With DFT-PBE, we obtain for MnFe7 (P2/m) a D(E) averaged from about 0.2 eV below to about 0.2 eV above EF of 0.929 states/eV per atom, a spin polarisation in the vicinity of the Fermi level of 45.14 % and a maximum atom-resolved spin moment of 2.321 μ_B.
Calculations on Ca2In3As3 (P4mm) (uniaxial strain ∥ [110]: +1%, transverse dimensions constant) with DFT (r2SCAN) yield a D(E) averaged from about 0.2 eV below to about 0.2 eV above EF of 0.262 states/eV per atom.
With DFT-PBE, we obtain for Ni2PI (Cm) (+3.6% biaxial strain parallel to (001), zero out-of-plane strain) a D(E) averaged from about 0.2 eV below to about 0.2 eV above EF of 0.732 states/eV per atom, an E_strain of 29.34 meV atom⁻¹ and a mean biaxial stress (tension positive) of 6.650 GPa.
With DFT-PBE, we obtain for TaAs2 (P6222) a D(E) averaged from about 0.2 eV below to about 0.2 eV above EF of 0.546 states/eV per atom.
With r²SCAN+SOC, we obtain for Pt3NiGeSi3 (Pm) (pressurized to 7.5 GPa) a D(E) averaged from about 0.2 eV below to about 0.2 eV above EF of 0.250 states/eV per atom.
Calculations on Na3SbAs2Cl2 (Fmm2) (pressurized to 1.5 GPa) with DFT (LDA) yield a D(E) averaged from about 0.2 eV below to about 0.2 eV above EF of 0.354 states/eV per atom.
Calculations on Ba2GaFeO4F2 (I4/mmm) with DFT (LDA) (remark: doubtful) yield a D(E) averaged from about 0.2 eV below to about 0.2 eV above EF of 0.402 states/eV per atom.
With PBE+D3(BJ), we obtain for hcp Al (P63/mmc) a D(E) averaged from about 0.2 eV below to about 0.2 eV above EF of 0.404 states/eV per atom and a mean magnitude of the group velocity on the Fermi surface of 15.16 10⁵ m/s.
With DFT (r2SCAN), we obtain for PbSi2 (P3m1) a D(E) averaged from about 0.2 eV below to about 0.2 eV above EF of 0.054 states/eV per atom, a Hill shear modulus of 37.60 GPa, a Young's modulus E in the Hill approximation of 93.13 GPa, an elastic constant C11 of 112.4 GPa, an elastic constant C12 of 36.00 GPa and an elastic constant C13 of 27.81 GPa.
With DFT (LDA), we obtain for antiperovskite Ni3ZnN (lattice parameters set to Ni3ZnC values) a D(E) averaged from about 0.2 eV below to about 0.2 eV above EF of 0.618 states/eV per atom and a maximum atom-resolved spin moment of 0.000 μ_B.
Calculations on ZnSnBi2 (R3m) (+4.5% shear strain between [11-20] and [0001]) with MS2 yield a D(E) averaged from about 0.2 eV below to about 0.2 eV above EF of 0.158 states/eV per atom and a mean magnitude of the group velocity on the Fermi surface of 5.947 10⁵ m/s.
With DFT-PBEsol, we obtain for ZrNb3Si2Ge2 (Pmm2) ((001) biaxial strain, ε = +1.6%) a D(E) averaged from about 0.2 eV below to about 0.2 eV above EF of 0.551 states/eV per atom and a mean biaxial stress (tension positive) of 5.245 GPa.